Crystal & Symmetry & System & Theory & Calculated smallest direct gap [eV] & experiment \\
\hline
ordered Mg$_{0.5}$Hg$_{0.25}$Zn$_{0.25}$Te & Pmm2, no. 25 & (100) biaxial strain, ε$_∥$ = +1.6%, ε$_⊥$ = 0 & PBE0 & 2.288 & - \\
ordered Cs$_{1.5}$K$_{0.5}$AuAs$_{0.5}$P$_{0.5}$ & Pm, no. 6 & biaxially strained by +1% in the (001) plane & hybrid DFT (HSE06) & 1.508 & - \\
Cd5S3Te2 & I-4m2 & - & revPBE0 & 2.085 & - \\
ordered Sn$_{0.1}$Si$_{0.3}$Ge$_{0.6}$ & Cm, no. 8 & at 8 gigapascals & DD-PBE0 & 0.808 & - \\
33R-SiC & R3m & -1% biaxial strain in the (11-20) plane & PBEsol+D3(BJ) & 2.983 & unstrained SiC (3C, F-43m): smallest direct gap 6.0 eV (298 K) \\
MgCdO2 & R-3m & +2% biaxial strain in the (0001) plane & DD-PBE0 & 3.612 & - \\
BeMg$_3$S$_2$Se$_2$ & R3m, no. 160 & - & HSEsol & 3.460 & - \\
YAsO$_4$ & I4$_1$/a, no. 88 & constrained to the ScAsO$_4$ lattice & mBJ & 6.968 & - \\